DFT results

CaH4As2O8 (P-1); r²SCAN; H–O nearest-neighbor distance: 0.98 Å; As–O nearest-neighbor distance: 1.65 Å; Ca–O nearest-neighbor distance: 2.37 Å
LiYb2Cl5 (#15); r2SCAN shifted to the HSE06 gap with spin–orbit coupling; direct-transition absorption onset at α = 1 × 10⁴ cm⁻¹: 3.43 eV; computed optical absorption onset relative to E_g: 0.20 eV; direct-transition absorption onset at α = 10 × 10⁴ cm⁻¹: 3.90 eV; direct optical absorption coefficient α at λ = 589 nm: 0.00 per μm; ideal solar conversion efficiency of a 0.5 micron thick PV cell without phonon-assisted absorption: 1.6 %
Ni3Zn (I4/mmm); r²SCAN; resistivity–mean free path product along the worst axis: 9.67 ×10⁻¹⁶ Ω m²; current spin polarization: 69 %
La6GeSe2S3 (#12); r2SCAN+rVV10; average Bader charge of La: 1.58 e; average Bader charge of Ge: -1.89 e; average Bader charge of Se: -1.46 e; average Bader charge of S: -1.55 e
Y5IrIn2 (#62); r²SCAN; ΔH_f: -0.66 eV/atom
Co2C (#58); r²SCAN; real part of the dielectric function at 633 nm: 4.8; imaginary part of the dielectric function at 633 nm: 19
CsIF2 (#194); r²SCAN; theoretical density: 3.75 g/cc
C12H14CoF2N2O8 (#12); r2SCAN+rVV10; net magnetic moment μ: 0.08 μB per atom
Ba3CaCuSi6O17 (Ama2); r2SCAN+U; principal component of the electric field gradient at the calcium site: -0.47 ×10²¹ V/m²; EFG asymmetry parameter η at the Ca site: 0.16; modulus of the calcium nuclear quadrupole coupling e²Qq/h: 0.466 MHz; position of the highest-frequency peak in the calcium NQR spectrum: 0.100 MHz; principal component of the electric field gradient at the copper site: -8.01 ×10²¹ V/m²; EFG asymmetry parameter η at the Cu site: 0.00
Cs3Y2US6 (#12); r2SCAN+rVV10; magnetic moment on the uranium atom: 2.59 Bohr magnetons
HfF4 (P42/m); r²SCAN; in-plane (ab) hole effective mass: 2.9 m₀
BiTiSbO6 (#163); r²SCAN; density-of-states mass of conduction electrons: 0.75 m₀; 300 K effective density of conduction-band states N_C: 1.6e+19 per cm³; energy difference between the first and second conduction bands: 0.20 eV; hole effective mass m_h*: 0.63 m₀; hole density-of-states effective mass: 0.62 m₀; 300 K effective density of valence-band states N_V: 1.2e+19 per cm³
RbLaSnSe3 (#11); r2SCAN+rVV10; modulus of the lanthanum nuclear quadrupole coupling e²Qq/h: 21.4 MHz; position of the highest-frequency peak in the lanthanum NQR spectrum: 4.48 MHz; principal component of the electric field gradient at the tin site: -11.4 ×10²¹ V/m²; EFG asymmetry parameter η at the Sn site: 0.11
ZnIn2Ga6 (P2/m); r²SCAN; reflectivity (450 nm): 86 %; reflectivity (550 nm): 85 %; reflectivity (633 nm): 85 %; reflectivity (650 nm): 85 %
Cu2PuBr6 (#14); r2SCAN+U+rVV10; number of electrons in occupied 3d states per Cu atom: 9.8; mean energy of the filled copper 3d states measured from the valence band edge: -1.65 eV; number of electrons in occupied 6d states per Pu atom: 2.3; number of electrons in occupied 5f states per Pu atom: 5.0; mean energy of the filled plutonium 5f states measured from the valence band edge: -1.44 eV; number of electrons in occupied 4p states per Br atom: 5.3
Y4Ga3Al (Pmm2); r²SCAN; C44: 44.3 GPa; C55: 45.6 GPa; C66: 73.6 GPa